Computed values

Compound & Symmetry & Case & Theory & Remark & Result \\
\hline
Ta-Pd-Ni compound TaPd2Ni & P4/mmm & biaxially strained by -3.6% in the (001) plane & vdW-DF2 & - & cell volume per atom 15.4 Å3/atom \\
Mg-Hf-Ir-Zn compound MgHfIrZn & F-43m & - & BLYP & - & cell volume per atom 17.2 Å3/atom \\
GaAl5Sb5As & Cm & - & r2SCAN & - & volumetric mass density 4.356 g cm⁻³; average nearest-neighbour interatomic distance 2.605 Å; unit cell dimension a 18.74 Å; lattice constant b 4.308 Å; lattice constant c 8.624 Å; cell angle beta (conventional cell) 103.3 degrees \\
yttrium rhodium phosphide YRh4P3 & P4/mmm & - & HSE06 & - & theoretical energy gap 0.00 eV \\
sodium titanium selenide NaTiSe2 & I-4m2 & - & HSE06 & - & net spin moment 0.25 μ_B/atom \\
Ta-Ir-Al compound TaIrAl & I4mm & - & HSE06 & - & elastic constant C13 167.9 GPa; elastic constant C33 300.0 GPa; elastic constant C44 152.8 GPa; Poisson's ratio (Hill) 0.269; polycrystalline P-wave velocity 5.191 km/s; transverse wave speed c_T in a polycrystalline solid 2.920 km/s \\
In3AlP4 & Pm & - & PBEsol & - & cell volume per atom 24.0 Å3/atom \\
CsYTlInI6 & R3 & - & r2SCAN & - & formation energy per atom -1.40 eV atom⁻¹ \\
Mg-Hf-Zr-Au compound Mg2HfZrAu4 & P4/mmm & - & PET-MAD-S 1.6 (machine-learned potential) & - & G_Hill 18.80 GPa; Young's modulus (Voigt–Reuss–Hill average) 52.60 GPa; elastic constant C11 121.6 GPa; elastic constant C12 63.34 GPa; elastic constant C13 78.03 GPa; elastic constant C33 99.57 GPa \\
barium titanium lead oxide BaTiPb2O6 & P4mm & - & mBEEF & - & effective mass of electrons 0.25 m₀ \\
indium platinum silicide InPt2Si2 & C2/m & - & r²SCAN-L & - & density of states N(E) averaged over approximately E_F ± 0.2 eV 0.243 states/eV per atom \\
CdIn4Sb4S & R3m & - & r²SCAN+D3(BJ)+SOC & - & cell volume per atom 32.8 Å3/atom \\
thallium palladium mercury bromide Tl2PdHgBr6 & C2/m & - & r2SCAN & - & cell volume per atom 33.3 Å3/atom \\
VRh2Cu & Ama2 & - & r2SCAN & - & electron-phonon resistivity at 300 K 52.0 micro-ohm cm \\
SnPbGe3Si3 & Pm & - & HSE06 & - & cell volume per atom 24.9 Å3/atom \\
Mg-Ti-Pt compound MgTi2Pt3 & P4/mmm & - & SOGGA & - & cell volume per atom 15.0 Å3/atom \\
BiAlO2S & P4mm & - & r²SCAN+D3(BJ) & - & m_h* (harmonic average over directions) 0.559 m₀ \\
calcium tin sulfide CaSn2S3 & P-3m1 & - & MS0 & - & cell volume per atom 24.6 Å3/atom \\
In5GaAs2Sb4 & P3m1 & - & r2SCAN & - & volumetric mass density 5.534 g cm⁻³; average nearest-neighbour interatomic distance 2.706 Å; unit cell dimension a 4.490 Å; lattice constant c 22.01 Å; average distance from the Ga site to its 4 nearest neighbors 2.621 Å \\
Hg3ZnSeTe3 & Pmm2 & +2.4% biaxial strain in the (001) plane & PBEsol & without LO-TO splitting & top zone-centre optical mode 177 cm-1 \\
lanthanum hafnium germanide LaHfGe & P4/nmm & - & r2SCAN & - & formation energy per atom -0.66 eV atom⁻¹ \\
ZnGa2S4 (zinc gallium sulfide) & P-42m & - & r2SCAN & - & frequency of the lowest Γ-point optical mode (negative values denote imaginary frequencies) 98.95 cm-1 \\
W2Rh & Fd-3m & - & PBEsol & - & volumetric mass density 16.43 g cm⁻³; average nearest-neighbour interatomic distance 2.709 Å; unit cell dimension a 7.246 Å; average distance from the W site to its 6 nearest neighbors 2.562 Å \\
cadmium hafnium tin oxide Cd2HfSnO6 & R3 & biaxially strained by -3% in the (0001) plane & PBEsol & - & strain energy 23.24 meV per atom; average in-plane normal stress (+ tensile, − compressive) -10.01 GPa \\